At the DD-PBE0 on HSE06 geometries level, Co at the Hf position in monoclinic HfO2 (charge 0, spin 5/2, about C1 symmetry, nucleus: Co with 6 O at 1.85 to 2.14 Å, part of the defect and with the most spin) (remark: not checked against measurements; a lower, rearranged state exists) shows a ⁵⁹Co nuclear quadrupole coupling constant of 163 MHz.
According to hybrid DFT (HSE06), a Co interstitial in 4H-SiC (4H polytype, charge +1, spin 1, about C3v symmetry, nucleus: Co with 6 C at 2.12 to 2.29 Å and 6 Si at 2.12 to 2.53 Å, part of the defect and with the most spin) (remark: not checked against measurements) has a ⁵⁹Co nuclear quadrupole coupling constant of -7.73 MHz and an EFG asymmetry parameter η of 0.00.
At the DD-PBE0 on HSE06 geometries level, a Co substitutional in Si (charge -2, spin 3/2, about Td symmetry, nucleus: Co with 4 Si at 2.31 Å, part of the defect and with the most spin) (remark: not checked against measurements; sensitive to the k-mesh) shows a ⁵⁹Co nuclear quadrupole coupling constant of 0.00 MHz.
At the hybrid DFT (HSE06) level, Co at the Ga position in InGaZnO4 (P2/m) (Ga and Zn ordered in rows, charge +1, spin 3/2, about Cs symmetry, nucleus: Co with 5 O at 1.84 to 1.96 Å, part of the defect and with the most spin) (remark: not checked against measurements; the ground state is unsure; the sign means little, as η is near 1) shows a ⁵⁹Co nuclear quadrupole coupling constant of 134 MHz and an EFG asymmetry parameter η of 0.97.